Relaxed structures from a DFT study of interstitial H near the interface of Al2O3 on In-terminated InAs(001)

They can include metastable forms and reference structures, such as a clean host or a free molecule. Learned potentials proposed many of the starting structures, and made any amorphous part.

A periodic cell (Al62As40H3In48O104, net moment 1 μB), relaxed in r2SCAN:
257
Lattice="12.2171 0 0 0 12.2171 0 -0.1269 -0.2775 28.9809" pbc="T T T"
O 10.128 10.038 0.004
In 2.694 0.248 0.302
In 11.94 9.039 0.435
In 8.951 6.14 0.549
In 6.31 8.735 0.487
In 6.175 2.992 0.596
In 9.209 11.856 0.625
As 1.406 4.134 1.398
As 4.442 7.311 1.617
As 1.433 10.638 1.694
As 10.723 1.343 1.896
As 4.426 1.497 1.863
As 7.398 10.593 1.979
As 7.547 4.582 2.117
As 10.661 7.418 2.052
In 0.043 5.692 3.148
In 3.026 9.067 3.056
In 2.844 2.981 3.325
In 9.151 2.927 3.363
In 9.061 9.037 3.376
In 0.008 12.056 3.424
In 5.901 12.141 3.437
In 5.914 6.069 3.476
As 1.321 7.623 4.546
As 4.432 10.474 4.847
As 1.489 1.391 4.932
As 7.566 1.398 4.862
As 4.429 4.425 4.912
As 10.713 4.407 4.885
As 7.541 7.536 4.929
As 10.611 10.556 4.898
H 2.461 7.055 5.404
In 12.125 2.842 6.44
In 6.044 2.895 6.406
In 9.108 5.949 6.354
In 12.115 9.005 6.405
In 6.036 9.059 6.422
In 3 12.046 6.418
In 9.061 12.071 6.418
In 3.213 5.675 6.835
As 4.527 1.356 7.942
As 7.572 4.447 7.909
As 10.613 7.446 7.927
As 1.454 10.523 7.912
As 10.579 1.366 7.968
As 4.593 7.525 8.037
As 7.541 10.566 7.981
As 1.365 4.35 8.06
In 12.121 12.032 9.444
In 2.986 2.826 9.519
In 9.061 2.924 9.475
In 12.058 5.928 9.55
In 9.08 8.988 9.454
In 3.012 9.078 9.48
In 6.047 12.103 9.541
In 6.106 5.924 9.552
As 1.504 7.461 10.878
As 1.405 1.335 11.01
As 4.538 4.349 11.01
As 10.611 10.521 10.967
As 7.561 1.447 11.057
As 10.559 4.37 11.099
As 7.607 7.472 11.052
As 4.494 10.599 11.053
In 2.976 5.93 12.424
In 0.031 9.003 12.377
In 6.024 9.002 12.526
In 9.116 12.089 12.493
In 2.97 -0.063 12.593
In 12.098 2.798 12.599
In 6.025 2.899 12.677
In 9.11 5.97 12.652
As 4.396 7.488 13.937
As 10.842 7.496 13.917
As 1.446 4.417 13.985
As 1.412 10.56 13.998
As 7.499 10.654 13.952
As 10.658 1.212 14.21
As 4.463 1.382 14.239
As 7.468 4.527 14.224
In 9.218 9.148 15.169
In 8.784 2.587 15.384
In 3.196 3.288 15.544
In 0.017 5.943 15.537
In 2.934 9.123 15.538
In 5.739 5.993 15.672
H 8.237 7.71 15.658
In 12.009 11.665 15.747
In 5.893 11.874 15.733
O 7.205 1.327 16.017
O 4.736 10.084 16.134
O 11.006 9.888 16.274
O 4.009 5.01 16.535
O 10.892 5.111 16.754
O 1.391 6.714 17
O 6.387 7.545 16.952
O 1.19 0.073 17.238
O 3.779 7.702 17.16
Al 5.167 8.765 17.233
O 8.312 9.807 17.278
O 2.386 2.615 17.351
O 8.933 2.671 17.434
O 1.747 9.629 17.494
Al 3.033 6.103 17.6
O 9.748 7.722 17.603
Al 7.959 8.066 17.594
Al 9.796 5.946 17.74
Al 7.26 1.363 17.785
O 11.46 1.783 17.801
O 8.145 5.34 17.811
Al 0.928 1.682 17.939
Al 10.734 9.194 17.864
O 6.011 0.083 17.954
Al 1.326 8.076 18.14
Al 1.858 11.146 18.399
O 8.659 0.467 18.459
Al 8.67 10.96 18.538
Al 8.209 3.788 18.577
O 5.713 9.634 18.619
Al 9.981 1.76 18.718
O 6.717 2.798 18.741
O 10.432 10.672 18.807
O 11.996 8.464 18.925
O 3.426 11.481 18.94
Al 2.933 3.14 18.971
O 2.605 4.878 18.966
Al 5.102 11.244 19.008
O 2.42 7.36 19.321
O 7.578 7.71 19.33
O 5.512 5.139 19.438
O 10.013 5.887 19.484
O 1.594 2.129 19.604
O 9.201 3.053 19.869
Al 6.375 6.516 19.904
O 0.783 11.535 19.889
O 8.04 10.231 19.965
O 4.227 2.649 20.095
Al 5.791 3.552 20.056
Al 6.574 9.171 20.207
Al 11.191 11.524 20.159
O 10.613 0.95 20.316
O 0.228 6.192 20.346
Al 1.941 5.711 20.43
O 5.27 7.835 20.359
O 11.547 3.407 20.48
Al 11.128 5.053 20.539
Al 3.559 7.926 20.548
Al 11.641 7.835 20.577
Al 9.061 6.635 20.831
O 5.55 10.797 20.778
Al 0.833 2.809 21.041
O 9.898 8.176 20.962
O 2.98 9.433 21.241
O 7.462 6.088 21.253
Al 1.538 -0.046 21.419
Al 10.094 2.412 21.368
Al 8.933 9.749 21.439
O 3.098 6.524 21.507
O 10.612 10.549 21.532
O 3.295 0.099 21.631
Al 4.225 1.658 21.649
O 6.695 3.598 21.58
O 1.719 4.24 21.575
O 5.925 1.1 21.662
O 10.116 5.548 21.877
O 7.359 8.821 21.943
Al 4.09 10.665 21.936
O 0.307 8.294 21.973
O 0.833 1.415 22.107
Al 6.6 11.752 22.246
O 8.771 1.695 22.351
O 8.28 11.184 22.352
Al 1.667 9.351 22.518
O 0.852 10.95 22.476
Al 7.075 2.191 22.607
Al 7.092 5.163 22.722
O 3.831 2.72 22.94
O 10.989 2.994 22.929
O 5.286 5.187 22.997
Al 4.041 6.428 22.965
Al 11.426 10.783 23.104
O 4.831 7.94 23.167
O 5.368 10.949 23.183
Al 8.985 0.221 23.447
Al 1.509 4.595 23.354
O 0.138 5.632 23.41
Al 6.544 8.173 23.392
O 10.857 0.236 23.507
O 8.472 4.357 23.516
Al 12.077 1.717 23.648
Al 10.447 4.983 23.586
O 3.024 10.409 23.604
O 7.16 0.597 23.79
Al 0.024 7.447 23.794
O 1.8 8.24 23.849
Al 4.796 3.752 23.917
O 2.852 5.587 24.039
O 7.239 6.637 23.977
O 6.349 2.872 24.183
O 11.498 9.386 24.178
O 1.082 3.157 24.272
O 10.479 6.753 24.296
Al 4.269 11.334 24.454
O 8.947 11.364 24.949
O 6.586 9.101 24.971
O 4.497 0.713 25.055
Al 8.355 3.644 25.119
Al 2.693 9.187 25.067
O 0.655 0.911 25.217
Al 6.5 1.303 25.331
O 10.086 4.161 25.332
Al 7.503 10.491 25.532
O 4.521 4.54 25.55
Al 3.417 5.963 25.718
O 0.373 7.529 25.689
Al 7.346 6.424 25.768
O 3.589 7.762 25.78
O 4.225 10.175 25.788
O 8.189 2.025 25.893
Al 1.326 2.474 25.873
Al 12.004 9.285 25.897
Al 10.479 6.921 26.028
O 1.454 10.156 26.002
O 7.281 4.645 26.157
Al 5.225 8.453 26.177
O 6.464 11.757 26.223
O 11.404 10.933 26.408
Al 0.701 11.79 26.39
O 8.774 7.135 26.49
Al 9.724 11.197 26.544
Al 4.116 1.419 26.629
O 5.871 6.887 26.557
O 5.663 2.266 26.712
O 2.779 2.411 26.743
Al 5.692 4.065 26.768
Al 10.912 4.048 26.863
O 8.449 9.983 26.923
O 0.183 3.131 27.008
O 2.3 5.646 27.044
O 10.763 8.454 26.966
O 11.415 5.727 27.072
Al 5.129 10.999 27.12
Al 0.775 6.602 27.164
Al 8.736 1.802 27.599
O 4.068 0.001 27.743
O 9.54 0.239 27.7
O 5.528 9.417 27.724
Al 9.111 8.588 27.762
O 10.06 2.921 27.934
O 0.97 0.378 27.959
H 9.112 5.052 28.064
O 5.05 4.276 28.398
O 0.993 7.576 28.547
O 7.562 1.579 28.844
In 11.932 2.023 28.785
O 8.031 7.745 28.931
In 3.169 5.152 28.975

A periodic cell (Al62As40H3In48O104, charge +1), relaxed in HSE06:
257
Lattice="12.2171 0 0 0 12.2171 0 -0.1269 -0.2775 28.9809" pbc="T T T"
O 10.169 9.987 0.013
In 2.713 0.175 0.309
In 6.332 8.761 0.484
In 11.977 9.026 0.492
In 6.172 2.995 0.6
In 8.922 6.132 0.594
In 9.277 11.8 0.633
As 1.635 3.932 1.211
H 0.664 5.045 1.586
As 4.461 7.337 1.645
As 1.452 10.602 1.783
As 10.75 1.347 1.888
As 4.397 1.514 1.871
As 7.405 10.623 1.985
As 7.52 4.588 2.144
As 10.597 7.472 2.103
In 3.011 9.005 3.182
In 9.128 2.916 3.332
In 2.89 3.017 3.415
In 9.017 9.096 3.448
In 5.894 12.169 3.442
In 5.901 6.073 3.512
In 0.009 12.074 3.459
In 11.905 6.199 3.869
As 7.548 1.429 4.882
As 4.439 10.51 4.873
As 10.614 10.585 4.942
As 1.46 1.438 4.961
As 10.575 4.34 5.039
As 4.402 4.5 4.978
As 1.572 7.58 4.952
As 7.503 7.567 4.972
In 6.007 2.94 6.423
In 2.982 12.08 6.431
In 9.054 12.108 6.444
In 9.006 5.983 6.464
In 6.007 9.09 6.484
In 12.14 9.062 6.474
In 12.157 2.881 6.554
In 2.963 6.012 6.576
As 10.594 7.484 7.949
As 4.511 1.386 7.953
As 10.561 1.395 8.005
As 1.419 4.458 8.035
As 7.509 4.455 7.978
As 4.541 7.537 8.024
As 1.447 10.594 7.968
As 7.537 10.604 8.001
In 2.978 2.902 9.495
In 9.046 2.951 9.513
In 12.052 5.941 9.541
In 9.065 9.02 9.48
In 3.017 9.106 9.484
In 12.105 12.081 9.494
In 6.029 -0.083 9.552
In 6.031 5.971 9.561
As 1.485 7.493 10.866
As 1.408 1.4 11.007
As 4.512 4.382 11.029
As 7.58 7.492 11.048
As 10.601 10.545 10.986
As 7.543 1.467 11.07
As 10.552 4.405 11.111
As 4.48 10.634 11.063
In 2.938 5.962 12.421
In 0.021 9.015 12.381
In 9.096 -0.111 12.502
In 6.017 9.034 12.524
In 2.952 -0.021 12.591
In 12.088 2.828 12.608
In 6.006 2.925 12.677
In 9.092 6.003 12.654
As 4.372 7.524 13.913
As 10.832 7.513 13.919
As 1.435 4.441 13.989
As 1.409 10.578 13.986
As 7.491 10.669 13.958
As 10.643 1.232 14.202
As 4.454 1.406 14.236
As 7.457 4.542 14.216
In 9.209 9.163 15.173
In 8.762 2.595 15.392
In 3.175 3.299 15.548
In 0.002 5.954 15.544
In 2.939 9.156 15.537
In 5.709 6.023 15.629
H 8.243 7.716 15.635
In 12.005 11.674 15.734
In 5.883 11.892 15.731
O 7.194 1.337 16.018
O 4.743 10.092 16.122
O 10.991 9.915 16.271
O 4.004 5.026 16.503
O 10.882 5.13 16.751
O 6.394 7.548 16.912
O 1.389 6.717 16.989
O 3.779 7.708 17.128
O 1.178 0.069 17.225
Al 5.172 8.763 17.211
O 2.387 2.609 17.349
O 8.317 9.805 17.274
O 8.932 2.661 17.43
O 1.745 9.625 17.478
Al 3.032 6.111 17.586
O 9.742 7.722 17.598
Al 7.955 8.069 17.591
Al 7.262 1.352 17.785
O 11.461 1.778 17.792
O 8.158 5.328 17.845
Al 9.796 5.947 17.757
O 6.011 0.068 17.938
Al 0.927 1.678 17.938
Al 10.73 9.192 17.855
Al 1.331 8.073 18.133
O 8.663 0.456 18.447
Al 1.855 11.142 18.384
Al 8.673 10.951 18.538
Al 8.214 3.769 18.585
O 5.708 9.619 18.607
Al 9.987 1.749 18.713
O 6.726 2.78 18.748
O 10.431 10.659 18.809
O 2.618 4.872 18.949
O 11.998 8.454 18.913
O 3.425 11.467 18.917
Al 2.935 3.133 18.97
Al 5.1 11.229 18.992
O 2.439 7.351 19.299
O 7.564 7.71 19.313
O 5.533 5.123 19.446
O 10.041 5.897 19.497
O 1.595 2.125 19.596
O 9.211 3.035 19.866
Al 6.392 6.502 19.901
O 0.785 11.527 19.875
O 8.035 10.223 19.96
O 4.231 2.639 20.091
Al 5.799 3.537 20.059
Al 6.573 9.156 20.195
Al 11.193 11.512 20.155
O 10.619 0.936 20.306
O 0.246 6.182 20.34
Al 1.953 5.694 20.417
O 5.277 7.818 20.355
O 11.551 3.395 20.473
Al 11.149 5.042 20.542
Al 3.57 7.91 20.538
Al 11.641 7.819 20.565
O 5.546 10.786 20.761
Al 9.085 6.615 20.851
Al 0.831 2.793 21.037
O 9.901 8.164 20.963
O 7.483 6.074 21.247
O 2.986 9.413 21.235
Al 1.545 -0.066 21.403
Al 10.102 2.392 21.362
Al 8.93 9.735 21.428
O 3.108 6.507 21.492
O 10.609 10.538 21.525
O 3.299 0.085 21.619
Al 4.236 1.642 21.641
O 6.701 3.58 21.584
O 1.721 4.225 21.565
O 5.934 1.084 21.658
O 10.139 5.533 21.882
O 7.362 8.808 21.933
Al 4.091 10.654 21.919
O 0.303 8.274 21.966
O 0.839 1.391 22.093
Al 6.603 11.734 22.234
O 8.279 11.164 22.349
O 8.779 1.675 22.35
Al 1.666 9.329 22.502
O 0.856 10.927 22.454
Al 7.084 2.17 22.605
Al 7.104 5.145 22.713
O 3.852 2.698 22.937
O 11.003 2.964 22.917
Al 4.054 6.405 22.948
O 5.301 5.17 22.995
Al 11.433 10.761 23.089
O 4.843 7.912 23.168
O 5.368 10.93 23.163
Al 1.518 4.573 23.344
Al 8.99 0.198 23.438
O 0.148 5.609 23.422
Al 6.553 8.154 23.38
O 10.864 0.209 23.503
O 8.482 4.342 23.51
Al 12.083 1.686 23.63
Al 10.463 4.97 23.588
O 3.026 10.393 23.599
O 7.166 0.579 23.786
Al 0.034 7.43 23.791
O 1.8 8.224 23.834
Al 4.813 3.734 23.906
O 2.866 5.565 24.027
O 7.255 6.624 23.969
O 6.366 2.856 24.188
O 11.51 9.374 24.173
O 1.098 3.125 24.252
O 10.498 6.737 24.298
Al 4.28 11.305 24.44
O 6.598 9.085 24.964
Al 2.69 9.169 25.05
O 8.95 11.348 24.95
O 4.515 0.673 25.062
Al 8.356 3.623 25.107
O 0.66 0.879 25.214
Al 6.508 1.279 25.326
O 10.089 4.143 25.32
O 4.526 4.516 25.542
Al 7.515 10.468 25.535
Al 3.441 5.957 25.697
O 0.401 7.523 25.692
Al 1.343 2.437 25.843
Al 7.351 6.406 25.756
O 3.596 7.754 25.76
O 4.234 10.153 25.778
O 8.192 2.009 25.895
Al 12.005 9.264 25.888
Al 10.485 6.889 26.026
O 1.457 10.135 26
O 7.295 4.629 26.154
Al 5.231 8.438 26.153
O 6.479 11.733 26.229
O 11.408 10.912 26.419
Al 0.709 11.759 26.382
O 5.868 6.868 26.53
O 8.781 7.097 26.5
Al 9.728 11.184 26.537
Al 4.127 1.38 26.627
O 5.664 2.239 26.707
O 2.778 2.351 26.734
Al 5.71 4.034 26.741
Al 10.935 4.017 26.833
O 10.768 8.423 26.948
O 8.469 9.96 26.925
O 0.194 3.087 26.979
O 11.445 5.693 27.045
O 2.343 5.674 27.053
Al 5.136 10.975 27.102
Al 0.786 6.596 27.162
Al 8.735 1.789 27.598
O 9.525 0.21 27.716
Al 9.13 8.555 27.749
O 5.532 9.394 27.715
O 4.078 -0.035 27.757
O 10.086 2.886 27.906
O 0.978 0.314 27.978
H 9.247 5.053 28.152
O 5.097 4.271 28.38
O 0.958 7.524 28.583
In 11.927 1.953 28.716
O 7.573 1.638 28.852
In 3.271 5.204 28.933
O 8.042 7.733 28.94

A periodic cell (Al62As40H3In48O104, net moment 1 μB), relaxed in HSE06:
257
Lattice="12.2171 0 0 0 12.2171 0 -0.1269 -0.2775 28.9809" pbc="T T T"
In 2.697 0.216 0.318
In 6.333 8.763 0.503
In 6.198 3.021 0.639
In 8.976 6.173 0.633
In 11.961 9.016 0.55
In 9.291 11.792 0.648
As 1.688 3.837 1.191
As 4.452 7.34 1.655
H 0.73 4.933 1.795
As 1.464 10.611 1.793
As 10.743 1.358 1.896
As 4.443 1.487 1.869
As 7.414 10.621 1.997
As 7.557 4.608 2.166
As 10.61 7.487 2.178
In 3 9.002 3.227
In 9.155 2.938 3.39
In 2.926 2.971 3.408
In 5.905 6.074 3.515
In 9.018 9.098 3.473
In 0.01 12.079 3.458
In 5.92 12.166 3.458
In 12.153 5.983 3.593
As 7.552 1.44 4.904
As 1.525 7.577 4.941
As 4.447 10.524 4.887
As 1.456 1.443 4.97
As 10.611 4.411 5.019
As 4.396 4.501 4.977
As 7.493 7.574 4.989
As 10.61 10.604 4.956
In 6.006 2.958 6.431
In 9.028 5.987 6.443
In 2.974 12.083 6.439
In 12.132 2.913 6.529
In 2.947 6.045 6.545
In 5.999 9.096 6.497
In 12.14 9.056 6.454
In 9.061 12.126 6.459
As 4.507 1.395 7.958
As 10.571 1.413 8.016
As 1.423 4.467 8.021
As 7.514 4.475 7.981
As 4.533 7.537 8.032
As 10.591 7.496 7.952
As 1.436 10.597 7.974
As 7.539 10.612 8.01
In 6.027 -0.075 9.55
In 2.972 2.915 9.487
In 9.041 2.963 9.507
In 12.054 5.946 9.523
In 9.065 9.024 9.48
In 3.01 9.114 9.478
In 12.111 12.093 9.493
In 6.026 5.973 9.558
As 1.481 7.497 10.867
As 1.409 1.412 11.015
As 4.507 4.388 11.036
As 10.6 10.556 10.988
As 7.543 1.474 11.073
As 10.553 4.413 11.108
As 7.576 7.497 11.051
As 4.478 10.638 11.064
In 2.93 5.965 12.418
In 0.015 9.02 12.375
In 9.094 -0.106 12.499
In 6.014 9.039 12.519
In 2.955 -0.014 12.585
In 12.085 2.837 12.604
In 9.092 6.008 12.646
In 6.003 2.929 12.673
As 4.37 7.526 13.912
As 10.831 7.516 13.92
As 1.431 4.444 13.994
As 1.41 10.582 13.981
As 7.489 10.671 13.959
As 10.643 1.237 14.203
As 4.454 1.407 14.24
As 7.457 4.545 14.215
In 9.21 9.165 15.167
In 8.76 2.597 15.39
In 3.174 3.299 15.544
In -0.001 5.956 15.544
In 2.94 9.158 15.527
In 5.708 6.023 15.621
H 8.245 7.72 15.648
In 12.006 11.675 15.724
In 5.883 11.892 15.728
O 7.195 1.337 16.019
O 4.739 10.093 16.127
O 10.991 9.917 16.27
O 4.005 5.025 16.503
O 10.882 5.132 16.757
O 6.389 7.547 16.911
O 1.389 6.713 16.993
O 3.773 7.708 17.136
O 1.175 0.069 17.224
Al 5.167 8.762 17.212
O 2.388 2.609 17.349
O 8.316 9.807 17.272
O 8.934 2.66 17.431
O 1.746 9.625 17.479
Al 3.031 6.108 17.583
O 9.741 7.723 17.602
Al 7.953 8.072 17.582
Al 7.264 1.351 17.785
O 11.463 1.785 17.796
O 8.157 5.326 17.849
Al 9.794 5.949 17.759
O 6.014 0.068 17.94
Al 0.928 1.678 17.937
Al 10.732 9.191 17.851
Al 1.337 8.072 18.132
O 8.665 0.455 18.447
Al 1.856 11.143 18.38
Al 8.673 10.95 18.536
Al 8.216 3.767 18.586
O 5.707 9.619 18.605
Al 9.988 1.749 18.713
O 6.727 2.778 18.747
O 10.431 10.657 18.807
O 2.619 4.871 18.949
O 11.999 8.451 18.907
O 3.426 11.472 18.912
Al 2.936 3.132 18.969
Al 5.1 11.228 18.991
O 2.435 7.349 19.307
O 7.562 7.71 19.306
O 5.533 5.12 19.442
O 10.04 5.893 19.498
O 1.597 2.124 19.596
O 9.212 3.032 19.867
Al 6.394 6.5 19.894
O 0.786 11.526 19.871
O 8.036 10.221 19.958
O 4.233 2.636 20.087
Al 5.799 3.535 20.056
Al 6.573 9.153 20.19
Al 11.194 11.509 20.153
O 10.619 0.932 20.304
O 0.244 6.176 20.335
O 5.278 7.814 20.346
Al 1.952 5.694 20.416
O 11.552 3.39 20.472
Al 11.148 5.036 20.541
Al 3.572 7.904 20.543
Al 11.641 7.814 20.558
O 5.546 10.783 20.759
Al 9.087 6.609 20.855
Al 0.833 2.792 21.038
O 9.901 8.159 20.962
O 7.482 6.069 21.242
O 2.988 9.413 21.228
Al 1.547 -0.068 21.4
Al 10.101 2.386 21.364
Al 8.93 9.731 21.426
O 3.11 6.499 21.494
O 10.609 10.533 21.52
O 3.301 0.083 21.614
Al 4.237 1.639 21.64
O 6.703 3.576 21.579
O 1.722 4.225 21.564
O 5.934 1.08 21.654
O 10.138 5.524 21.882
O 7.362 8.802 21.928
Al 4.091 10.649 21.92
O 0.308 8.274 21.951
O 0.838 1.387 22.089
Al 6.605 11.731 22.236
O 8.778 1.667 22.348
O 8.28 11.158 22.348
O 0.857 10.925 22.448
Al 1.666 9.327 22.493
Al 7.084 2.167 22.603
Al 7.102 5.139 22.711
O 3.849 2.699 22.929
O 11.002 2.958 22.915
O 5.299 5.163 22.995
Al 4.052 6.4 22.954
O 4.844 7.908 23.149
Al 11.434 10.755 23.085
O 5.371 10.924 23.161
Al 1.522 4.574 23.345
Al 8.989 0.19 23.443
O 0.152 5.608 23.415
Al 6.551 8.149 23.376
O 10.861 0.202 23.495
O 8.479 4.333 23.506
Al 12.083 1.681 23.628
Al 10.466 4.966 23.588
O 3.029 10.389 23.59
O 7.165 0.572 23.781
Al 0.038 7.429 23.793
O 1.807 8.217 23.817
Al 4.809 3.728 23.91
O 2.87 5.56 24.035
O 7.253 6.618 23.96
O 6.361 2.847 24.177
O 1.097 3.123 24.242
O 11.515 9.361 24.157
O 10.498 6.731 24.291
Al 4.282 11.296 24.442
O 4.507 0.669 25.047
O 6.591 9.078 24.958
Al 2.682 9.164 25.045
O 8.945 11.34 24.953
Al 8.362 3.618 25.105
O 0.655 0.878 25.199
Al 6.506 1.273 25.322
O 10.092 4.143 25.316
O 4.527 4.504 25.545
Al 7.506 10.463 25.533
Al 3.454 5.955 25.711
Al 7.337 6.393 25.75
O 0.414 7.527 25.683
Al 1.341 2.435 25.836
O 3.589 7.755 25.75
O 4.227 10.147 25.778
O 8.196 2.001 25.884
Al 11.998 9.258 25.882
Al 10.467 6.879 26.019
O 1.449 10.135 25.978
O 7.293 4.618 26.145
Al 5.223 8.435 26.153
O 6.465 11.724 26.219
O 11.399 10.911 26.392
Al 0.702 11.754 26.367
O 5.841 6.849 26.5
O 8.765 7.079 26.493
Al 9.72 11.166 26.549
Al 4.125 1.37 26.619
O 5.662 2.227 26.689
O 2.782 2.35 26.71
Al 5.714 4.016 26.744
Al 10.939 4.018 26.835
O 10.743 8.422 26.904
O 8.45 9.95 26.921
O 0.198 3.09 26.968
O 11.447 5.696 27.031
O 2.349 5.684 27.065
Al 5.128 10.967 27.11
Al 0.788 6.606 27.162
Al 8.738 1.785 27.594
O 9.51 0.2 27.718
Al 9.126 8.553 27.745
O 5.529 9.384 27.714
O 4.069 -0.038 27.751
O 10.094 2.876 27.894
O 0.972 0.304 27.953
H 9.273 5.06 28.195
O 5.118 4.266 28.381
O 0.933 7.563 28.562
In 11.944 1.947 28.719
O 7.564 1.66 28.833
In 3.283 5.175 28.948
O 8.035 7.737 28.929
O 10.054 9.722 28.956
